We ran DFT-r2SCAN on In<sub>2</sub>GaN<sub>3</sub> (P3m1, No. 156) and found that its elastic-constant Debye temperature T<sub>D</sub> is 433.3 K.
When hexagonal close-packed Al is calculated with revPBE, the elastic-constant Debye temperature T<sub>D</sub> is 391.8 K. Measurements on Al (Fm-3m) find a Debye temperature of 385 K (calorimetric, fit at T near theta/2).
We ran DFT-r2SCAN on AlB2-type NbB2 (P6/mmm) and found that its elastic-constant Debye temperature T<sub>D</sub> is 870.0 K. As measured, NbB2 (P6/mmm) has a Debye temperature of 606 K (calorimetric, low-temperature heat capacity).
When AlWN<sub>2</sub> (P-3m1, No. 164) is calculated with DFT-PBEsol, the elastic-constant Debye temperature T<sub>D</sub> is 700.9 K.
When Ga<sub>4</sub>P<sub>2</sub>AsSb (Cm, No. 8) is calculated with MACE-MPA-0 (machine-learned potential), the elastic-constant Debye temperature T<sub>D</sub> is 303.0 K.
When R8 Si is calculated with r2SCAN+rVV10 (remark: doubtful), the elastic-constant Debye temperature T<sub>D</sub> is 649.5 K. In the lab, Si (diamond, Fd-3m) shows a Debye temperature of 645 K (300 K).
When Mg<sub>2</sub>TiSiO<sub>6</sub> (R3, No. 146) is calculated with DFT-PBEsol, the elastic-constant Debye temperature T<sub>D</sub> is 804.1 K.
When SiC (C2/m) is calculated with DFT-r2SCAN, the elastic-constant Debye temperature T<sub>D</sub> is 1096 K. Measurements on SiC (3C, F-43m) find a Debye temperature of 1200 K (300 K).
When Ge<sub>9</sub>Si<sub>5</sub> (R3m, No. 160) is calculated with GFN1-xTB (tight binding), the elastic-constant Debye temperature T<sub>D</sub> is 355.2 K.
We ran DFT-PBE on bcc Fe (Im-3m, No. 229) and found that its elastic-constant Debye temperature T<sub>D</sub> is 476.4 K. When Fe (Im-3m) is measured, the Debye temperature is 470 K (α (bcc), ferromagnetic).
We ran r2SCAN+rVV10 on Al<sub>3</sub>P<sub>2</sub>As (P3m1, No. 156) and found that its elastic-constant Debye temperature T<sub>D</sub> is 497.9 K.
We ran DFT-PBEsol on Hf<sub>2</sub>N<sub>2</sub>S (P6<sub>3</sub>/mmc, No. 194) and found that its elastic-constant Debye temperature T<sub>D</sub> is 393.2 K.
When Ni (Fm-3m) is calculated with DFT-PBEsol, the elastic-constant Debye temperature T<sub>D</sub> is 511.9 K. Experiment gives Ni (Fm-3m) a Debye temperature of 450 K (fcc).
When alpha-HAlO<sub>2</sub> is calculated with DFT-PBE, the elastic-constant Debye temperature T<sub>D</sub> is 967.8 K.
When alpha-Zr (P63/mmc) is calculated with DFT-PBEsol, the elastic-constant Debye temperature T<sub>D</sub> is 256.6 K. In the lab, Zr (P63/mmc) shows a Debye temperature of 290 K (calorimetric, limit T to 0 K).
We ran SevenNet-0 (machine-learned potential) on Ga<sub>5</sub>P<sub>2</sub>AsSb<sub>2</sub> (Cm, No. 8) and found that its elastic-constant Debye temperature T<sub>D</sub> is 241.8 K.
We ran DFT-PBE on In<sub>5</sub>ScN<sub>6</sub> (Pmm2, No. 25) and found that its elastic-constant Debye temperature T<sub>D</sub> is 376.3 K.
When In<sub>2</sub>AlP<sub>3</sub> (P3m1, No. 156) is calculated with DFT (LDA), the elastic-constant Debye temperature T<sub>D</sub> is 350.9 K.
We ran DFT-PBE on InAl<sub>2</sub>Sb<sub>3</sub> (P3m1, No. 156) and found that its elastic-constant Debye temperature T<sub>D</sub> is 245.7 K.
We ran DFT-PBE on HgMgS<sub>2</sub> (P3m1, No. 156) and found that its elastic-constant Debye temperature T<sub>D</sub> is 214.7 K.
We ran DFT-PBEsol on L12 NbZn3 (Pm-3m) and found that its elastic-constant Debye temperature T<sub>D</sub> is 425.3 K.
When LiTaO<sub>3</sub> (Cmcm, No. 63) is calculated with DFT-PBE, the elastic-constant Debye temperature T<sub>D</sub> is 276.1 K. In experiments on LiTaO3 (R3c), the Debye temperature is 452 K (diffraction, tantalum-rich crystal, X-ray Debye-Waller factor).
We ran PET-MAD-S 1.6 (machine-learned potential) on InGaNAs (Cm) and found that its elastic-constant Debye temperature T<sub>D</sub> is 321.8 K.
When B2 RuAl is calculated with DFT-PBE, the elastic-constant Debye temperature T<sub>D</sub> is 514.2 K.